Computed values

transition-state theory on optB88-vdW//r2SCAN+rVV10 gives the reaction Hf(NEtMe)4 → Hf(NEtMe)3* + NEtMe* (with further changes of bonds; Hf(NEtMe)4 = tetrakis(ethylmethylamido)hafnium) on hydroxylated w-ZnO(0001) with 5.6 bridging OH nm⁻² (supercell area 1.08 nm², p$_{gas}$ = 10 Pa) (remark: r2SCAN+rVV10 missed its lab check on sticking probabilities; crowded by its periodic images; includes a rearrangement of the surface; other bonds change too; the polar slab has an unscreened field) a log10(r$_{net}$ / s⁻¹) per site at 150 °C, competing reactions neglected of 4.1, a log10(r$_{net}$ / s⁻¹) per site at 250 °C, competing reactions neglected of 4.0, a log10(r$_{net}$ / s⁻¹) per site at 350 °C, competing reactions neglected of 4.0 and a log10(r$_{net}$ / s⁻¹) per site at 450 °C, competing reactions neglected of 3.9. r2SCAN+rVV10 predicts that the reaction Rh(acac)3 → Rh(acac)2* + acac* (Rh(acac)3 = tris(acetylacetonato)rhodium) on clean (0001) facet of Ru (simulation cell cross-section 1.57 nm²) (remark: this method missed its lab check on barriers; crowded by its periodic images; from a constrained structure, not a true saddle; the adsorbed molecule has a nearly broken bond) has an E$_a$ from the adsorbed state of 1.05 eV. transition-state theory on HSE06-D3(BJ)//r2SCAN+rVV10 gives H2 adsorbed on amorphous Si3N4 with 4.3 NH2 and 4.3 NH per nm², carrying the product of N-H* + Ru(EtCp)(NC4H4) → N-Ru(EtCp)* + pyrrole (simulation cell cross-section 1.16 nm²) (remark: not checked against measurements; one patch of a glass that a learned potential made; the precursor's own reaction is doubtful; the slab has a lower form) an Arrhenius E$_a$ for molecular desorption at 250 °C of 0.04 eV, a base-10 logarithm of the rate constant for desorption of the intact molecule in s⁻¹ at 150 °C of 12.5, a base-10 logarithm of the rate constant for desorption of the intact molecule in s⁻¹ at 250 °C of 12.6, a base-10 logarithm of the rate constant for desorption of the intact molecule in s⁻¹ at 350 °C of 12.6 and a base-10 logarithm of the rate constant for desorption of the intact molecule in s⁻¹ at 450 °C of 12.6. transition-state theory on r2SCAN+rVV10 gives the reaction MoO2Cl2 → MoO2Cl2 (which only trades Cl with the surface, and is left with no bond to it) on Cu(100)-c(2×2)-Cl (fourfold hollow sites) (supercell area 1.01 nm², p$_{gas}$ = 10 Pa) (remark: this method missed its lab check on sticking probabilities; a higher saddle may lie on the way; a product has no bond to the surface, and might desorb; the product can fall back, so it assumes a further step that takes 1 s; the saddle may be that of another motion) a log10(r$_{net}$ / s⁻¹) per site at 150 °C, competing reactions neglected of -8.3, a log10(r$_{net}$ / s⁻¹) per site at 250 °C, competing reactions neglected of -9.1, a log10(r$_{net}$ / s⁻¹) per site at 350 °C, competing reactions neglected of -9.6 and a log10(r$_{net}$ / s⁻¹) per site at 450 °C, competing reactions neglected of -9.9. rev-vdW-DF2//r2SCAN+rVV10 gives the reaction O-H* + MoCp2H2 → O-MoH(C5H5)2* + H2 (MoCp2H2 = bis(cyclopentadienyl)dihydridomolybdenum) on amorphous HfO$_2$ with 6.7 OH per 100 Å² of surface (simulation cell cross-section 1.19 nm²) (remark: not checked against measurements; one patch of a glass that a learned potential made) a reaction energy from the separated reactants to the adsorbed products of -0.02 eV, a reaction energy from the separated reactants to the separated products of 0.03 eV, an overall reaction energy, separated reactants to separated products (annealed surface) of -0.14 eV and an energy cost of desorbing the volatile by-product of 0.04 eV. optB88-vdW//r2SCAN+rVV10 gives the reaction HfCp2Me2 → Hf(C5H5)2Me* + Me* (HfCp2Me2 = bis(cyclopentadienyl)dimethylhafnium) at a full inhibitor layer of butanethiol (bound by BuSH → C4H9S* + ½ H2; 6.1 per nm²) on bare W(110) (1.48 nm² cell) (remark: not checked against measurements; a surface atom is drawn up, over an unknown barrier; from a constrained structure, not a true saddle) a transition-state energy relative to the separated reactants of 7.84 eV and an E$_a$ from the adsorbed state of 8.43 eV. transition-state theory on rev-vdW-DF2//r2SCAN+rVV10 gives H2 adsorbed on methylated amorphous SiO2 (a model of SiOCH), with 2.8 Si-CH3 and 1.4 OH per nm², carrying the product of O-H* + CoCp2 → O-Co(C5H5)* + CpH (supercell area 1.45 nm², p$_{gas}$ = 10 Pa) (remark: not checked against measurements; one patch of a glass that a learned potential made; the precursor's own reaction is doubtful; the slab may have a lower form) a common logarithm of the fraction of sites occupied by the intact molecule at equilibrium at 250 °C, disregarding reactions of -4.6. transition-state theory on optB88-vdW//r2SCAN+rVV10 predicts that the reaction [C2H3O2]* + Ru(cymene)(chd) → [C2H3O2]Ru(cymene)* + chd (Ru(cymene)(chd) = (1,3-cyclohexadiene)(p-cymene)ruthenium) at a full inhibitor layer of acetic acid (bound by AcOH → C2H3O2* + ½ H2; 5.6 per nm²), less one molecule per cell, on pristine TiN(100) (supercell area 1.78 nm², p$_{gas}$ = 10 Pa) (remark: not checked against measurements; a higher saddle may lie on the way; from a constrained structure, not a true saddle; with estimated vibrations) has an Arrhenius activation energy of the surface reaction starting from the adsorbed state at 250 °C of 3.66 eV, a log10 k$_{fwd}$ (k$_{fwd}$ in s⁻¹, adsorbed reactant) at 250 °C of -22.7 and a lg of the reactive collision probability at the surface at 250 °C of -30.5.